Computed values

Q: What does HSE give for Co substituting for Fe in a sheet of YFeF6 (16.7% Co)?
A: The vertical height h between the lowest and highest atoms is 2.534 Å, the mean dopant–neighbour distance over the 6 closest atoms is 1.921 Å and the relative variation of the area per atom is -0.254 %.